Computed values

compound, symmetry, theory, result
Ag7Zn2GaSn2, Cmmm, r2SCAN, Ga quadrupolar coupling constant CQ (absolute value) 5.19 MHz; frequency of the uppermost Ga NQR line 2.61 MHz; principal component of the electric field gradient at the tin site 6.68 ×10²¹ V/m²; EFG asymmetry parameter η at the Sn site 0.58
C6H7ClO4S, P212121, r2SCAN+rVV10, Cl quadrupolar coupling constant CQ (absolute value) 69.0 MHz; frequency of the uppermost Cl NQR line 34.6 MHz
C12H9ClFNO3, P-1, r2SCAN+rVV10, Cl quadrupolar coupling constant CQ (absolute value) 72.5 MHz; frequency of the uppermost Cl NQR line 36.4 MHz; principal component of the electric field gradient at the fluorine site 27.8 ×10²¹ V/m²; EFG asymmetry parameter η at the F site 0.19
Ni6PSc12, Im-3, r2SCAN, Ni quadrupolar coupling constant CQ (absolute value) 35.2 MHz; frequency of the uppermost Ni NQR line 19.6 MHz; principal component of the electric field gradient at the phosphorus site 0.00 ×10²¹ V/m²
PbCdOCl2, P21/c, r2SCAN, O quadrupolar coupling constant CQ (absolute value) 0.620 MHz; frequency of the uppermost O NQR line 0.176 MHz
Cu2GaLa3, Cmmm, r2SCAN, Ga quadrupolar coupling constant CQ (absolute value) 6.06 MHz; frequency of the uppermost Ga NQR line 3.34 MHz
TiBr2Cl, Amm2, r2SCAN+U+rVV10, Cl quadrupolar coupling constant CQ (absolute value) 13.9 MHz; frequency of the uppermost Cl NQR line 6.99 MHz
AgCaLaMg, P4mm, r2SCAN, La quadrupolar coupling constant CQ (absolute value) 0.706 MHz; frequency of the uppermost La NQR line 0.151 MHz; principal component of the electric field gradient at the magnesium site 0.40 ×10²¹ V/m²; EFG asymmetry parameter η at the Mg site 0.00; Mg quadrupolar coupling constant CQ (absolute value) 1.94 MHz; frequency of the uppermost Mg NQR line 0.581 MHz
BiCaF6Li, P-31c, r2SCAN, Ca quadrupolar coupling constant CQ (absolute value) 1.89 MHz; frequency of the uppermost Ca NQR line 0.405 MHz; principal component of the electric field gradient at the bismuth site -2.82 ×10²¹ V/m²; EFG asymmetry parameter η at the Bi site 0.00; Bi quadrupolar coupling constant CQ (absolute value) 28.8 MHz; frequency of the uppermost Bi NQR line 4.79 MHz
Ru2MoAl, P4/mmm, r2SCAN, Mo quadrupolar coupling constant CQ (absolute value) 2.52 MHz; frequency of the uppermost Mo NQR line 0.756 MHz; principal component of the electric field gradient at the aluminum site -0.65 ×10²¹ V/m²; EFG asymmetry parameter η at the Al site 0.00; Al quadrupolar coupling constant CQ (absolute value) 2.30 MHz; frequency of the uppermost Al NQR line 0.691 MHz
AcClSe, Pnma, r2SCAN+rVV10, Cl quadrupolar coupling constant CQ (absolute value) 7.46 MHz; frequency of the uppermost Cl NQR line 3.74 MHz
Ag6GaZn, P-1, r2SCAN, Ga quadrupolar coupling constant CQ (absolute value) 36.0 MHz; frequency of the uppermost Ga NQR line 18.0 MHz
Li3Ni2RuO6, C2/m, r2SCAN+U, Ru quadrupolar coupling constant CQ (absolute value) 17.0 MHz; frequency of the uppermost Ru NQR line 4.80 MHz
BiCdK2SbSr, Pmc21, r2SCAN+rVV10, Sb quadrupolar coupling constant CQ (absolute value) 261 MHz; frequency of the uppermost Sb NQR line 71.1 MHz
CuNiSe4, P21/c, r2SCAN, Ni quadrupolar coupling constant CQ (absolute value) 3.37 MHz; frequency of the uppermost Ni NQR line 1.75 MHz
Sr2Rh3CuGa4, P-4m2, r2SCAN, Cu quadrupolar coupling constant CQ (absolute value) 25.7 MHz; frequency of the uppermost Cu NQR line 12.8 MHz
InPd9Ti2, P4/mmm, r2SCAN, In quadrupolar coupling constant CQ (absolute value) 37.9 MHz; frequency of the uppermost In NQR line 6.31 MHz
AlBCsHO9P2, P21/c, r2SCAN, Al quadrupolar coupling constant CQ (absolute value) 2.34 MHz; frequency of the uppermost Al NQR line 0.649 MHz; principal component of the electric field gradient at the hydrogen site 4.40 ×10²¹ V/m²; EFG asymmetry parameter η at the H site 0.07; H quadrupolar coupling constant CQ (absolute value) 0.304 MHz; frequency of the uppermost H NQR line 0.233 MHz
MgRb2S4Si, Fddd, r2SCAN+rVV10, S quadrupolar coupling constant CQ (absolute value) 17.6 MHz; frequency of the uppermost S NQR line 8.86 MHz
Zr3Zn2Al, P4/mmm, r2SCAN, Al quadrupolar coupling constant CQ (absolute value) 8.43 MHz; frequency of the uppermost Al NQR line 2.53 MHz
CSbY2, P63/mmc, r2SCAN, Sb quadrupolar coupling constant CQ (absolute value) 427 MHz; frequency of the uppermost Sb NQR line 128 MHz
HfTi2AuC, P4/mmm, r2SCAN, Ti quadrupolar coupling constant CQ (absolute value) 75.5 MHz; frequency of the uppermost Ti NQR line 16.2 MHz; principal component of the electric field gradient at the carbon site 0.17 ×10²¹ V/m²; EFG asymmetry parameter η at the C site 0.00
CuOSbTe, Pbcm, r2SCAN, O quadrupolar coupling constant CQ (absolute value) 5.28 MHz; frequency of the uppermost O NQR line 1.51 MHz
La2MgNbO6, P21/c, r2SCAN, Mg quadrupolar coupling constant CQ (absolute value) 1.04 MHz; frequency of the uppermost Mg NQR line 0.276 MHz; principal component of the electric field gradient at the niobium site -9.40 ×10²¹ V/m²; EFG asymmetry parameter η at the Nb site 0.07; Nb quadrupolar coupling constant CQ (absolute value) 72.7 MHz; frequency of the uppermost Nb NQR line 12.1 MHz
CsCuLa2Se3Te, Cmcm, r2SCAN+rVV10, La quadrupolar coupling constant CQ (absolute value) 11.7 MHz; frequency of the uppermost La NQR line 2.37 MHz; principal component of the electric field gradient at the copper site -1.69 ×10²¹ V/m²; EFG asymmetry parameter η at the Cu site 0.32; Cu quadrupolar coupling constant CQ (absolute value) 9.00 MHz; frequency of the uppermost Cu NQR line 4.58 MHz
H6KNiRb, P3m1, r2SCAN+rVV10, K quadrupolar coupling constant CQ (absolute value) 3.92 MHz; frequency of the uppermost K NQR line 1.96 MHz; principal component of the electric field gradient at the nickel site -0.75 ×10²¹ V/m²; EFG asymmetry parameter η at the Ni site 0.00; Ni quadrupolar coupling constant CQ (absolute value) 2.94 MHz; frequency of the uppermost Ni NQR line 1.47 MHz
Ba2O9Ru3, I23, r2SCAN, Ru quadrupolar coupling constant CQ (absolute value) 42.3 MHz; frequency of the uppermost Ru NQR line 12.2 MHz
C7H4CuNS2, I-4, r2SCAN+rVV10, Cu quadrupolar coupling constant CQ (absolute value) 52.9 MHz; frequency of the uppermost Cu NQR line 27.6 MHz
AuInS3Zr, Cmcm, r2SCAN, Zr quadrupolar coupling constant CQ (absolute value) 21.6 MHz; frequency of the uppermost Zr NQR line 6.47 MHz
RuScTa2, Immm, r2SCAN, Ta quadrupolar coupling constant CQ (absolute value) 1003 MHz; frequency of the uppermost Ta NQR line 215 MHz; principal component of the electric field gradient at the ruthenium site -4.61 ×10²¹ V/m²; EFG asymmetry parameter η at the Ru site 0.61; Ru quadrupolar coupling constant CQ (absolute value) 51.3 MHz; frequency of the uppermost Ru NQR line 14.5 MHz
HfN2Sr, P4/nmm, r2SCAN, Hf quadrupolar coupling constant CQ (absolute value) 294 MHz; frequency of the uppermost Hf NQR line 63.0 MHz
Cs2ORb, C2/m, r2SCAN+rVV10, Rb quadrupolar coupling constant CQ (absolute value) 30.3 MHz; frequency of the uppermost Rb NQR line 15.3 MHz; principal component of the electric field gradient at the oxygen site -0.90 ×10²¹ V/m²; EFG asymmetry parameter η at the O site 0.70; O quadrupolar coupling constant CQ (absolute value) 0.554 MHz; frequency of the uppermost O NQR line 0.154 MHz